Computed values

The initial uptake of MoO2Cl2 after the inhibitor butanal (100 Pa; a full layer wherever it stays) on bare Mo(110) versus hydroxylated monoclinic ZrO2(-111), with 4.5 bridging OH per nm² (precursor at 10 Pa) was studied in transition-state theory on rev-vdW-DF2//r2SCAN+rVV10 (no better than guessing on published processes) (remark: this method missed its lab check on sticking probabilities; first steps on ideal surfaces, not a film's selectivity; this approach missed its lab check on selectivity; uptake on Mo(110) is rough; uptake on ZrO2 is rough), where its log10 of the ratio of the uptake rate on Mo(110) to that on ZrO2 at 250 °C equals -13.5 and its log10 of the ratio of the uptake rate on Mo(110) to that on ZrO2 at 400 °C equals -11.6.